First-principles data

Te-doped 4H-SiC (P6₃mc, 1.56% of C sites substituted, 7.6×10²⁰ cm⁻³), periodic array of neutral dopants, site beside 4 Si (hexagonal), at the undoped r2SCAN lattice, site symmetry m, no spin-orbit coupling by HSE06 on r2SCAN geometries (remark: not checked against measurements) -> computed undoped host band gap 3.136 eV
Ta-substituted anatase TiO2 (I41/amd) ([Ta] = 1.8×10²¹ cm⁻³, 6.25% of Ti sites), periodic array of neutral dopants, at the undoped r2SCAN lattice, no spin-orbit coupling by TASK on r2SCAN geometries (remark: not checked against measurements) -> computed undoped host band gap 2.994 eV
rutile GeO2 (P42/mnm) with a 4.17% Nb fraction on the Ge sublattice (1.5×10²¹ cm⁻³), periodic array of neutral dopants, at the undoped r2SCAN lattice, no spin-orbit coupling by HSE06 on r2SCAN geometries (remark: not checked against measurements) -> computed undoped host band gap 3.720 eV
heavily Bi-doped diamond (Fd-3m, doping concentration 5.5 × 10²¹ cm⁻³, 3.12% of C lattice sites), periodic array of neutral dopants, at the undoped r2SCAN lattice, no spin-orbit coupling by HSE06 on r2SCAN geometries (remark: not checked against measurements) -> computed undoped host band gap 5.296 eV
F-43m ZnTe host with nitrogen incorporated at 3.12% of the tellurium lattice positions (5.6×10²⁰ cm⁻³), periodic array of neutral dopants, at the undoped r2SCAN+rVV10 lattice, no spin-orbit coupling by TASK on r2SCAN geometries (remark: not checked against measurements) -> computed undoped host band gap 2.639 eV
GaAs (F-43m) with Tl on 6.25% of the Ga sites (1.4×10²¹ cm⁻³), periodic array of neutral dopants, at the undoped r2SCAN lattice, no spin-orbit coupling by LAK on r2SCAN geometries (remark: not checked against measurements) -> computed undoped host band gap 1.404 eV, computed HOMO–LUMO gap of the doped supercell over the sampled k-points 1.299 eV
cubic BN (F-43m) doped with C on 1.56% of the B sites (1.3×10²¹ cm⁻³), periodic array of neutral dopants, at the undoped r2SCAN lattice, site symmetry 3m, no spin-orbit coupling by LAK on r2SCAN geometries (remark: not checked against measurements) -> computed undoped host band gap 5.527 eV
GaN (P63mc) with Ca on 6.25% of the Ga sites (2.7×10²¹ cm⁻³), periodic array of neutral dopants, at the undoped r2SCAN lattice, no spin-orbit coupling by HSE06 on r2SCAN geometries (remark: not checked against measurements) -> computed undoped host band gap 3.199 eV
crystalline Si3Ge (P-4m2) with 7.5×10²⁰ cm⁻³ of Tl impurities at 2.08% Si-site occupancy, ordered alloy, periodic array of neutral dopants, site beside 2 Si and 2 Ge, at the undoped r2SCAN lattice, site symmetry mm2, no spin-orbit coupling by HSE06 on r2SCAN geometries (remark: not checked against measurements) -> computed undoped host band gap 0.908 eV
bulk SnO2 (P42/mnm) in which V substitutes for 4.17 mol% of the Sn (dopant density 1.1×10²¹ cm⁻³), periodic array of neutral dopants, at the undoped r2SCAN lattice, no spin-orbit coupling by HSE06 on r2SCAN geometries (remark: not checked against measurements) -> computed undoped host band gap 2.828 eV
ZnO (P63mc) with S on 1.39% of the O sites (5.9×10²⁰ cm⁻³), periodic array of neutral dopants, at the undoped r2SCAN lattice, no spin-orbit coupling by TASK on r2SCAN geometries (remark: not checked against measurements) -> computed undoped host band gap 2.066 eV, computed HOMO–LUMO gap of the doped supercell over the sampled k-points 2.079 eV
Se-doped 4H-SiC (P6₃mc, 1.56% of C sites substituted, 7.6×10²⁰ cm⁻³), periodic array of neutral dopants, site beside 4 Si (hexagonal), at the undoped r2SCAN lattice, site symmetry m, no spin-orbit coupling by HSE06 on r2SCAN geometries (remark: not checked against measurements) -> computed undoped host band gap 3.136 eV